Calculations on a neutral Y vacancy in Y2TeO6 in R-3 (36-atom cell) with r²SCANh yield a computed widest gap near the Fermi level of 2.321 eV, a computed gap between filled and empty levels of 1.633 eV, a net spin moment of the cell of 3 μB and a largest spin moment on one atom of 0.593 μB.
With HSE06@PBE, we obtain for SiO2 in Pna21 a computed widest gap near the Fermi level of 7.431 eV and a computed gap between filled and empty levels of 7.431 eV. Measurements on SiO2 (amorphous) find a band gap of 8.9 eV (approximate).